nitrogen atom adsorbed on the Al/Ru termination of RuAl(110), 1.3 N/nm², most stable site / rev-vdW-DF2 (remark: this method missed its lab check on pure metals) / Ead of N with μ_N = E(NH3) − (3/2) E(H2) (gas-phase molecules, negative if exothermic) -0.10 eV